Calculated properties

With PBEsol, we obtain for a Ge substitutional on Ga in tetragonal Ga2Se2Te in #109 (1 in 16) (remark: doubtful) a total magnetic moment per cell of 0.500 μB and a maximum local spin moment of 0.091 μB. Calculations on trigonal Fr4K2I5Cl in #164 with r2SCAN yield a density of 4.296 g cm⁻³, a mean nearest-neighbour distance of 3.721 Å, a cell length a of 5.286 Å, a lattice parameter c of 26.20 Å, an average nearest-neighbor distance around I (CN = 6) of 3.852 Å and an average nearest-neighbor distance around Cl (CN = 6) of 3.353 Å. With PET-MAD-S 1.6 (machine-learned potential), we obtain for neutral antisite Ti on the Sc sublattice in tetragonal ScTi2Al4 in #139 (28-atom cell, from the pure elements) an E_form of 0.72 eV. With r2SCAN, we obtain for HfPtNi4 in F-43m a cell length a of 6.698 Å. Calculations on a (001)-oriented surface of orthorhombic ordered Ba0.75Sr0.25 in #63 (13.7 Å film) with HSE12s yield a workfunction of 2.42 eV. Calculations on tetragonal CrW5Pt2 in #115 with HSE06 yield a density of states within about 0.4 eV of the Fermi energy of 0.544 states/eV per atom, a spin polarisation near the Fermi level of -8.67 % and a maximum local spin moment of 2.702 μB. Calculations on a neutral Cu vacancy (9-fold site) in hexagonal Hf3Cu4Si2 in #189 (27-atom cell, from the pure elements) with r2SCAN yield an E_form of 0.98 eV. With HSE06, we obtain for a Sb substitutional on As in tetragonal Y2ScAs2 in #127 (1 in 12) (remark: doubtful: it includes the strain energy of another functional's geometry) an energy of substitution of 0.93 eV.